Formula  Theory  Remark  Thermochemical onset at 0 K [eV]
the gas-phase ion-pair formation e⁻ + GaHF → GaF⁺ + H⁻ + e⁻  B2GP-PLYP-D3(BJ)//ωB97X-D3(BJ)  not checked against measurements  10.80
electron-attachment-induced fragmentation of vapor-phase TeOF3 into TeOF2⁻ and neutral F  CCSD(T)//ωB97X-D3(BJ)  not checked against measurements  -0.14